Calculated properties

At the r²SCAN level, the (103) surface of Au2Be [I4/mmm] (outermost layer Au, subsurface Be) shows a surface energy of 1.0 J/m2.
According to r²SCAN, the (011) surface of YCuS2 [P212121] (outermost layer Cu, subsurface S) has an outer atoms move out from slab middle (Cu) of -1.35 Å.